Simulation summary

- monoclinic ordered AgTe0.5SeS0.5 (Cc): r2SCAN and r2SCAN+rVV10 (remark: signs depend on the cell's orientation) lattice-mediated part of the Pockels coefficient r33 -14.9 pm/V, lattice-mediated part of the Pockels coefficient r31 5.41 pm/V, lattice-mediated part of the Pockels coefficient r23 -8.42 pm/V, lattice-mediated part of the Pockels coefficient r13 -7.81 pm/V, lattice-mediated part of the Pockels coefficient r53 1.43 pm/V, lattice-mediated part of the Pockels coefficient r42 -6.15 pm/V
- tetragonal praseodymium oxybromide (P4/nmm), for T = 600 K: r2SCAN+rVV10 frequency at 50% cumulative lattice thermal conductivity for 100 nm grains 81 cm⁻¹, frequency at 90% cumulative lattice thermal conductivity for 100 nm grains 398 cm⁻¹
- AgCuPtO4 (C2/m): DFT-r2SCAN phonon free energy at 50 K 63 meV/atom, phonon free energy at 100 K 61 meV/atom, phonon free energy at 200 K 50 meV/atom, phonon free energy at 298 K 32 meV/atom, phonon free energy at 600 K -59 meV/atom, phonon free energy at 1000 K -237 meV/atom
- monoclinic perovskite bismuth scandate: DFT-r2SCAN percentage change in lattice constant a for a volume change of 1% 0.31, percent change in lattice parameter b per 1% change in volume 0.50, per cent change in c-axis length for a unit-cell volume change of 1 per cent 0.22
- pseudobrookite-type O5Sc2Ti: DFT-r2SCAN average self-force constant of Sc 280 N/m, average self-force constant of Ti 332 N/m, average self-force constant of O 210 N/m
- BaAuSn3 (I4mm): DFT-r2SCAN phonon free energy at 50 K 15 meV/atom, phonon free energy at 100 K 7 meV/atom, phonon free energy at 200 K -26 meV/atom, phonon free energy at 298 K -70 meV/atom, phonon free energy at 600 K -251 meV/atom, phonon free energy at 1000 K -551 meV/atom
- rhombohedral Ca2O6SnZr (R3), for T = 600 K: DFT-r2SCAN median mean free path Λ of thermal energy carriers 21 nm, median group velocity of heat-carrying phonons 3.6 km s⁻¹, median phonon scattering time for heat-carrying modes 4.4 ps
- tetragonal AlBS4Zn (I-4): DFT-r2SCAN αe 0.825, conduction-band polaron binding energy 38 meV, polaron-renormalized electron effective mass 0.59 m₀, αh 1.33, hole-polaron binding energy Eb 62 meV, polaron mass for holes 1.6 m₀
- monoclinic indium niobate (C2/m): DFT-r2SCAN high-frequency relative permittivity 4.16, lattice contribution to the static dielectric constant 15.1, optical index n 2.04, birefringence 0.150, reflectance R (hν < Eg) 0.117, electronic polarizability αe 10.5 Å³ per formula unit
- tetragonal Bi2MgNi2Ti (I-42d): DFT-r2SCAN largest thickness-shear coupling k² 0.5 %, largest effective transverse piezoelectric coefficient of a clamped film 0.33 C m⁻², energy-harvesting figure of merit FOM_max 0.37 GPa
- trigonal BiIr2O6 (P-31m): DFT-r2SCAN mean atomic volume 12.8 Å3/atom
- Al4TiO8 (C2/m): DFT-r2SCAN αe 6.37, αh 7.74, effective LO phonon energy ħω_LO 79 meV